Task: estimate the HSE06 result for the (0001) surface plane of Sn3Co2 (P6_3/mmc) (12.6 Å thick layer) (remark: doubtful: it includes the strain energy of another functional's geometry).
Answer: surface energy 0.87 J/m²

Task: estimate the PBEsol+SOC result for the (010) surface plane of Al5NiRh6 (Cmmm) (6.3 Å thick layer).
Answer: surface energy 2.24 J/m²

Q: What does r2SCAN give for Heusler InPd2Er?
A: The density of states within about 0.4 eV of the Fermi level is 1.275 states/eV per atom, the spin polarisation near the Fermi level is -63.02 % and the largest spin moment on one atom is 2.866 μB.

Q: What does HISS give for the (100) surface plane of PtTiSr2O6 (I4/m) (5.5 Å thick layer) (remark: doubtful: it includes the strain energy of another functional's geometry)?
A: The surface energy is 1.35 J/m².

Q: What does PBEsol+SOC give for Mn substituting for Bi in MgBi2O6 (P42/mnm) (1 in 8)?
A: The net spin moment of the cell is 2.018 μB, the largest spin moment on one atom is 2.117 μB and the largest orbital moment on one atom, in size is 0.024 μB.

Task: estimate the rVV10 result for a neutral As vacancy (site 4 of 4) in InGa4As4Sb (Cm) (30-atom cell, from the pure elements) (remark: doubtful: it includes the strain energy of another functional's geometry).
Answer: formation energy 2.54 eV

Q: What does PBEsol give for the (100) surface plane of Pd2PtCo3 (C2/m) (10.9 Å thick layer)?
A: The magnetic moment is 1.10 μB per atom.

Task: estimate the HSE06 result for the (11-20) surface plane of Zn2RbCsP2 (P-3m1) (10.2 Å thick layer).
Answer: computed band gap 1.84 eV

Task: estimate the HSE06 result for vanadium substituting for Nb (site 2 of 2) in TiNb2Ta2C5 (R3m) (site fraction 1/8).
Answer: density of states within about 0.4 eV of the Fermi level 0.267 states/eV per atom

Task: estimate the PET-OMat-S (machine-learned potential) result for Al substituting for Sc (site 1 of 2) in SnSc6Se5 (C2/m) (site fraction 1/24).
Answer: substitution energy 2.39 eV

Q: What does r2SCAN give for Pt2Pd2WMo (Pmm2)?
A: The volume is 15.0 Å³ per atom.

Q: What does HSE06 give for TlBr (P63/mmc)?
A: The lattice constant a is 4.632 Å, the lattice constant c is 8.272 Å, the density is 6.144 g/cm³, the mean distance to the nearest neighbour is 3.380 Å and the shortest distance between two atoms is 3.380 Å.
Experimentally, TlBr (CsCl type, Pm-3m) has a density of 7.453 g/cm³ (powder, 301 K, X-ray diffraction).

Q: What does r2SCAN give for C substituting for As (site 1 of 4) in AlGa2BAs4 (Cm) (site fraction 1/36)?
A: The lattice constant a is 12.72 Å, the lattice constant b is 3.807 Å, the lattice constant c is 6.694 Å, the mean distance from the doped site to its 4 nearest neighbours is 1.997 Å and the change in volume per atom is -1.772 %.

Task: estimate the PET-OMat-S (machine-learned potential) result for the (110) surface plane of Ni5ZrSc4 (P4/mmm) (4.4 Å thick layer).
Answer: surface energy 1.13 J/m²

Q: What does HSE12 give for the (10-11) surface plane of AlB2-type yttrium diboride (15.9 Å thick layer)?
A: The density of states within about 0.2 eV of the Fermi level is 0.197 states/eV per atom.

Q: What does HSE06 give for BaSrO2 (P4/mmm)?
A: The volume is 19.3 Å³ per atom.